DFT results

LaScPt [P4/nmm, tetragonal] by r2SCAN => intensity reflection coefficient at 450 nm 38 %, intensity reflection coefficient at 550 nm 59 %, intensity reflection coefficient at 633 nm 58 %, intensity reflection coefficient at 650 nm 58 %
Tb4RhCd [F-43m, cubic] by r2SCAN => intensity reflection coefficient at 450 nm 58 %, intensity reflection coefficient at 550 nm 55 %, intensity reflection coefficient at 633 nm 51 %, intensity reflection coefficient at 650 nm 51 %
Tl2Ni2O5 [P4/mmm, tetragonal] by r2SCAN+U => intensity reflection coefficient at 450 nm 19 %, intensity reflection coefficient at 550 nm 19 %, intensity reflection coefficient at 633 nm 31 %, intensity reflection coefficient at 650 nm 31 %
NbNi9Ge2 [P4/mmm, tetragonal] by r2SCAN => intensity reflection coefficient at 450 nm 57 %, intensity reflection coefficient at 550 nm 61 %, intensity reflection coefficient at 633 nm 64 %, intensity reflection coefficient at 650 nm 65 %
CaPt4Zn8 [I4/mmm] by r2SCAN => intensity reflection coefficient at 450 nm 50 %, intensity reflection coefficient at 550 nm 66 %, intensity reflection coefficient at 633 nm 73 %, intensity reflection coefficient at 650 nm 74 %
Y2Sc2CSb2 [I4/mmm] by r2SCAN => intensity reflection coefficient at 450 nm 39 %, intensity reflection coefficient at 550 nm 32 %, intensity reflection coefficient at 633 nm 32 %, intensity reflection coefficient at 650 nm 33 %
ScPtGaAl [Cmc21] by r2SCAN => intensity reflection coefficient at 450 nm 48 %, intensity reflection coefficient at 550 nm 53 %, intensity reflection coefficient at 633 nm 57 %, intensity reflection coefficient at 650 nm 57 %
DyPt4In [F-43m, cubic] by r2SCAN => intensity reflection coefficient at 450 nm 53 %, intensity reflection coefficient at 550 nm 60 %, intensity reflection coefficient at 633 nm 54 %, intensity reflection coefficient at 650 nm 54 %